| formula | symmetry | system | method | remark | result | measured |
|---|---|---|---|---|---|---|
| As1 Hg1 K2 | P63/mmc | - | PBEsol | - | cell length a 5.180 angstrom; c lattice constant 10.51 angstrom; crystal density 4.810 g cm⁻³; mean nearest-neighbour (NN) spacing 3.224 angstrom; minimum atomic pair distance r_min 2.991 angstrom | - |
| delafossite CuInO2 | R-3m | (10-10) slab, 4.8 Å film | PBE+D3 | - | surface energy per unit area 1.62 J/m2 | - |
| SnSi6Ge7 | R3 | neutral Si vacancy (site 1 of 2), 28-atom cell, from the pure elements | PBEsol | - | formation energy 2.53 eV | - |
| TbN | Fm-3m | - | PBE | - | ΔHf -1.66 eV atom⁻¹ | formation enthalpy -332 kJ/mol, or -1.72 eV/atom (rock salt) |
| Mg1 Pb1 S2 | Pmmn | (010) slab, 17.1 Å film | HSE06@PBE | - | conduction band minimum below the vacuum level 2.89 eV | - |
| delta-HfN | - | neutral V_Hf, 32-atom cell | PBE | - | mean radial displacement of the defect's first coordination shell (positive outward) 0.057 angstrom; largest displacement of a host atom 0.057 angstrom | - |
| Ga2 Nb1 Sc1 | P4/mmm | (110) slab, 8.2 Å film | PBE | - | work function φ 3.77 eV | - |
| ordered Cd0.25Zn0.75Te | Pm | - | PBEsol | doubtful | static εr 11.2 | - |